DFT results

Al3Ni2 (P-3m1), Nb diffusion by exchange with a vacancy, substitutional on the Ni site, paired with V_Ni
functional: r2SCAN
remark: this method missed its lab check; may not be converged with the cell's size; an upper bound
activation energy for diffusion with a frozen-in vacancy concentration: 0.92 eV

TaB2 (P6/mmm), vanadium diffusion by exchange with a vacancy, substitutional on the Ta site, paired with V_Ta
functional: optB86b-vdW on r²SCAN geometries
remark: the same calculation in r2SCAN missed its lab check
activation energy for diffusion with a frozen-in vacancy concentration: 5.56 eV